Calculated properties

At the PBE0-D3(BJ)/SMD//B3LYP-D4 with 12 explicit outer waters level, the aqueous half-reaction [Fe(OH)2(H2O)4]⁺ + e⁻ ⇌ [Fe(OH)2(H2O)4] (remark: the method's mean absolute error on like measurements is 0.19 V) shows a standard electrode potential relative to the standard hydrogen electrode (SHE) of 0.27 V.
At the ωB97M-V/SMD//B3LYP-D4 with 12 explicit outer waters level, the aqueous half-reaction [Mn(OH)(H2O)5]²⁺ + e⁻ ⇌ [Mn(OH)(H2O)5]⁺ (remark: the method's mean absolute error on like measurements is 0.19 V; a structure keeps a stray imaginary mode) shows a standard electrode potential relative to the standard hydrogen electrode (SHE) of 1.03 V.
According to ωB97M-V/SMD//B3LYP-D4 with no outer waters and a literature proton hydration energy, the aqueous half-reaction [Ru(C2H8N2)(H2O)4]³⁺ + e⁻ ⇌ [Ru(C2H8N2)(H2O)4]²⁺ (ligand, in any protonation state: ethylenediamine) (remark: this method missed its lab check; the method's mean absolute error on like measurements is 0.49 V) has a standard electrode potential relative to the standard hydrogen electrode (SHE) of 0.75 V.
At the ωB97M-V/C-PCM//B3LYP-D4 with no outer waters level, the aqueous half-reaction [MoO(OH)(H2O)4]²⁺ + H⁺ + e⁻ ⇌ [MoO(H2O)5]²⁺ (remark: the same calculation in ωB97M-V/SMD missed its lab check) shows a standard electrode potential relative to the standard hydrogen electrode (SHE) of 0.61 V.
According to LC-ωPBE-D3(BJ)/SMD//B3LYP-D4 with no outer waters and a literature proton hydration energy, the aqueous half-reaction [Cu(SO4)(H2O)5] + e⁻ ⇌ [Cu(SO4)(H2O)3]⁻ + 2 H2O (ligand, in any protonation state: sulfate) (remark: the same calculation in ωB97M-V/SMD missed its lab check; the method's mean absolute error on like measurements is 0.44 V) has a standard electrode potential relative to the standard hydrogen electrode (SHE) of 0.50 V.
According to ωB97M-V/SMD//B3LYP-D4 with 12 explicit outer waters, the aqueous half-reaction [Ru(NH3)6]³⁺ + e⁻ ⇌ [Ru(NH3)6]²⁺ (remark: the method's mean absolute error on like measurements is 0.19 V) has a standard electrode potential relative to the standard hydrogen electrode (SHE) of 0.16 V.
According to ωB97M-V/SMD//B3LYP-D4 with 12 explicit outer waters, the aqueous half-reaction [CrO2F2(H2O)] + H2O + 3 H⁺ + 3 e⁻ ⇌ [CrF2(OH)(H2O)3] (remark: the method's mean absolute error on like measurements is 0.19 V) has a standard electrode potential relative to the standard hydrogen electrode (SHE) of 2.05 V.
According to PBE0-D3(BJ)/SMD//B3LYP-D4 with no outer waters and a literature proton hydration energy, the aqueous half-reaction [Cr(OH)(H2O)5]²⁺ + e⁻ ⇌ [Cr(OH)(H2O)4]⁺ + H2O (remark: the same calculation in ωB97M-V/SMD missed its lab check; the method's mean absolute error on like measurements is 0.38 V) has a standard electrode potential relative to the standard hydrogen electrode (SHE) of -0.22 V.
According to ωB97M-V/SMD//B3LYP-D4 with no outer waters and a literature proton hydration energy, the aqueous half-reaction [Cu(C2H8N2)(H2O)3]²⁺ + e⁻ ⇌ [Cu(C2H8N2)(H2O)]⁺ + 2 H2O (ligand, in any protonation state: ethylenediamine) (remark: this method missed its lab check; the method's mean absolute error on like measurements is 0.49 V) has a standard electrode potential relative to the standard hydrogen electrode (SHE) of 0.37 V.
At the LC-ωPBE-D3(BJ)/SMD//B3LYP-D4 with no outer waters level, the 2-electron reduction of aqueous [Pd(OH)5(H2O)]⁻ to [Pd(OH)3(H2O)]⁻ with uptake of 2 H⁺ and loss of 2 H2O (remark: the same calculation in ωB97M-V/SMD missed its lab check; the method's mean absolute error on like measurements is 0.44 V) shows a standard electrode potential relative to the standard hydrogen electrode (SHE) of 1.59 V.
At the LC-ωPBE-D3(BJ)/SMD//B3LYP-D4 with no outer waters level, the one-electron reduction of [Ru(OH)3(H2O)3]⁺ to [Ru(OH)2(H2O)4]⁺ with uptake of one H⁺ in water (remark: the same calculation in ωB97M-V/SMD missed its lab check; the method's mean absolute error on like measurements is 0.44 V) shows a standard electrode potential relative to the standard hydrogen electrode (SHE) of 1.03 V.
At the PBE0-D3(BJ)/SMD//B3LYP-D4 with 12 explicit outer waters level, the aqueous half-reaction [Cu(NH2OH)(H2O)5]²⁺ + e⁻ ⇌ [Cu(NH2OH)(H2O)3]⁺ + 2 H2O (ligand, in any protonation state: hydroxylamine) (remark: the method's mean absolute error on like measurements is 0.19 V) shows a standard electrode potential relative to the standard hydrogen electrode (SHE) of 0.38 V.
At the ωB97M-V/SMD//B3LYP-D4 with no outer waters and a literature proton hydration energy level, the aqueous half-reaction [IrCl5(H2O)]⁻ + e⁻ ⇌ [IrCl5(H2O)]²⁻ (remark: this method missed its lab check; the method's mean absolute error on like measurements is 0.49 V) shows a standard electrode potential relative to the standard hydrogen electrode (SHE) of 1.29 V.
At the r2SCAN-D4/SMD//B3LYP-D4 with no outer waters and a literature proton hydration energy level, the aqueous half-reaction [MoOF2(OH)2]⁻ + H2O + e⁻ ⇌ [MoF2(OH)4]²⁻ (remark: the same calculation in ωB97M-V/SMD missed its lab check; the method's mean absolute error on like measurements is 0.26 V) shows a standard electrode potential relative to the standard hydrogen electrode (SHE) of -1.57 V.
At the r2SCAN-D4/SMD//B3LYP-D4 with 12 explicit outer waters level, the aqueous half-reaction [Sn(C2O4)(OH)2(H2O)2] + 2 e⁻ ⇌ [Sn(C2O4)(OH)2]²⁻ + 2 H2O (ligand, in any protonation state: oxalate) (remark: the method's mean absolute error on like measurements is 0.30 V) shows a standard electrode potential relative to the standard hydrogen electrode (SHE) of -0.22 V.
At the LC-ωPBE-D3(BJ)/SMD//B3LYP-D4 with no outer waters and a literature proton hydration energy level, the aqueous half-reaction [RuF4(H2O)2] + e⁻ ⇌ [RuF4(H2O)2]⁻ (remark: the same calculation in ωB97M-V/SMD missed its lab check; the method's mean absolute error on like measurements is 0.44 V) shows a standard electrode potential relative to the standard hydrogen electrode (SHE) of 0.65 V.
According to ωB97M-V/SMD//B3LYP-D4 with 12 explicit outer waters, the aqueous half-reaction [Sn(H2O)6]⁴⁺ + 2 e⁻ ⇌ [Sn(H2O)5]²⁺ + H2O (remark: the method's mean absolute error on like measurements is 0.19 V) has a standard electrode potential relative to the standard hydrogen electrode (SHE) of 0.47 V.
According to ωB97M-V/SMD//B3LYP-D4 with 12 explicit outer waters, the aqueous half-reaction [RuOF3(OH)(H2O)] + 2 H⁺ + 2 e⁻ ⇌ [RuF3(OH)(H2O)2] (remark: the method's mean absolute error on like measurements is 0.19 V; a closed shell was kept, though an open one is lower) has a standard electrode potential relative to the standard hydrogen electrode (SHE) of 1.91 V.
According to r2SCAN-D4/SMD//B3LYP-D4 with no outer waters, the aqueous half-reaction [Co(OH)4(H2O)2]⁻ + H⁺ + e⁻ ⇌ [Co(OH)3(H2O)]⁻ + 2 H2O (remark: the same calculation in ωB97M-V/SMD missed its lab check; the method's mean absolute error on like measurements is 0.26 V) has a standard electrode potential relative to the standard hydrogen electrode (SHE) of 0.97 V.
At the r2SCAN-D4/SMD//B3LYP-D4 with 12 explicit outer waters level, the aqueous half-reaction [WO(OH)3(H2O)2] + H⁺ + e⁻ ⇌ [W(OH)4(H2O)2] (remark: the method's mean absolute error on like measurements is 0.30 V) shows a standard electrode potential relative to the standard hydrogen electrode (SHE) of -1.10 V.
According to PBE0-D3(BJ)/SMD//B3LYP-D4 with no outer waters and a literature proton hydration energy, the aqueous half-reaction [Cu(CH2N5)(H2O)5]⁺ + e⁻ ⇌ [Cu(CH2N5)(H2O)] + 4 H2O (ligand, in any protonation state: 5-aminotetrazolate) (remark: the same calculation in ωB97M-V/SMD missed its lab check; the method's mean absolute error on like measurements is 0.38 V) has a standard electrode potential relative to the standard hydrogen electrode (SHE) of 0.66 V.
At the r2SCAN-D4/SMD//B3LYP-D4 with no outer waters and a literature proton hydration energy level, the aqueous half-reaction [Ru(OH)(H2O)5]²⁺ + e⁻ ⇌ [Ru(OH)(H2O)5]⁺ (remark: the same calculation in ωB97M-V/SMD missed its lab check; the method's mean absolute error on like measurements is 0.26 V) shows a standard electrode potential relative to the standard hydrogen electrode (SHE) of -0.47 V.
At the r2SCAN-D4/SMD//B3LYP-D4 with no outer waters and a literature proton hydration energy level, the aqueous half-reaction [RuF2(OH)3(H2O)]⁻ + e⁻ ⇌ [RuF2(OH)3(H2O)]²⁻ (remark: the same calculation in ωB97M-V/SMD missed its lab check; the method's mean absolute error on like measurements is 0.26 V) shows a standard electrode potential relative to the standard hydrogen electrode (SHE) of -0.97 V.
According to ωB97M-V/C-PCM//B3LYP-D4 with no outer waters, the aqueous half-reaction [MoOF3(OH)(H2O)]⁻ + H⁺ + e⁻ ⇌ [MoF3(OH)2(H2O)]⁻ (remark: the same calculation in ωB97M-V/SMD missed its lab check) has a standard electrode potential relative to the standard hydrogen electrode (SHE) of -0.36 V.